| Formula | Symmetry | Functional | Density [g/cm³] | Energy above competing phases [meV/atom] | Cohesive energy [eV/atom] | States at Fermi level [per eV per atom] |
|---|---|---|---|---|---|---|
| TiCuSiAs | No. 129 | r2SCAN | 6.11 | 47 | 4.54 | 0.24 |